DFT results

Ag2Cd(CN)4 in P2/m by r²SCAN -> calculated band gap 2.22 eV
NbSe2 in P-3m1, No. 164 by r²SCAN+D4 -> net magnetic moment 0.30 μB per atom